First-principles data

| crystal | space group | theory | frequency of ¹⁴N's highest NQR line [MHz] |
|---|---|---|---|
| Li2Zr(CN2)3 | R-3c | r²SCAN+rVV10 | 0.595 |